DFT results

Crystal; Symmetry; System; Theory; Remark; Isotropic ¹³C hyperfine coupling constant [MHz]; ¹³C anisotropic hyperfine parameter b (A∥ = a + 2b) [MHz]; net unpaired spin inside the atomic Voronoi polyhedron [electrons]
3C-silicon carbide; -; Ir_Si center, 3C polytype, charge 0, spin 1/2, about Cs symmetry, nucleus: C with 3 Si at 1.87 to 1.91 Å and 1 Ir at 2.00 Å, 2.0 Å from the atom with the most spin; PBEsol on HSE06 geometries; probably depends on the cell's size; -0.19; 3.47; 0.038
carbon; Fd-3m; S_C center, charge +1, spin 1/2, about C3v symmetry, nucleus: C with 4 C at 1.54 to 1.56 Å, 2.83 Å from the atom with the most spin, mean of 3 alike; PBEsol on HSE06 geometries; -; 14.5; 0.79; 0.006